crystal & space group & system & method & minimum vertical separation between the two lowest conduction bands near the CBM (HSE06 without SOC, up to 5 eV) [eV] \\
\hline
tetragonal Sr₂GaTaO₆ & I4/m & carriers: electrons & HSE & 0.00 \\